Simulation summary

crystal; space group; system; functional; result
B2PSb; I-42d; at the lattice parameters of B2PAs; PET-MAD-S 1.6 (machine-learned potential); "elastic stiffness constant C44 177.4 GPa; Poisson's ratio (Voigt–Reuss–Hill average) 0.257; polycrystalline longitudinal sound velocity 8.516 km/s; vt (polycrystal) 4.870 km/s; Debye temperature from elastic constants 692.1 K"
Ag5RhPt2; P3m1; -; PBEsol; formation energy from the elements 0.07 eV per atom